DFT results

With GW (G₀W₀@r2SCAN), we obtain for Na₂H₄InO₄Cl [P4/nmm, No. 129] a calculated energy band gap of 6.2 eV.
Calculations on Sc2ZrNiCu2Al3 [Amm2] with r2SCAN meta-GGA yield a calculated energy band gap of 0.0 eV.
With HSE06 hybrid DFT, we obtain for indium gallium aluminum nitride (InGa₃Al₂N₆) [C222, No. 21] ((001) in-plane biaxial strain of -2%) a calculated energy band gap of 3.1 eV.
With OFR2, we obtain for strontium palladium lithium arsenide (Sr₂PdLiAs₂) [P-6m2, No. 187] (under uniaxial strain of +1% in the [010] direction, other dimensions fixed) a calculated energy band gap of 0.0 eV.
Calculations on PS2 [C2/m] (on the lattice of AsS2) with B3PW91 yield a calculated energy band gap of 1.8 eV.
With HSE06 hybrid DFT, we obtain for magnesium cadmium zinc oxide (MgCd₂Zn₂O₅) [P1, No. 1] (Cm ordering) a calculated energy band gap of 2.0 eV.
Calculations on zirconium molybdenum selenide (ZrMo₄Se₁₀) [P-3m1, No. 164] with HSE06 hybrid DFT yield a calculated energy band gap of 0.0 eV.
Calculations on Au₂PBi [I-42d, No. 122] with r2SCAN meta-GGA yield a calculated energy band gap of 0.0 eV.
With HSE12s, we obtain for ScRuCuSn [F-43m] a calculated energy band gap of 0.0 eV.
Calculations on TaPd₂In intermetallic [P4/mmm, No. 123] with HSE12s yield a calculated energy band gap of 0.0 eV.
Calculations on strontium telluride (SrTe₃) [P-42₁m, No. 113] (P = 2 GPa) with r2SCANh yield a calculated energy band gap of 1.2 eV.
With MGGAC, we obtain for Hf₂CSe MAX phase ((0001) in-plane biaxial strain of +2.4%) a calculated energy band gap of 0.0 eV.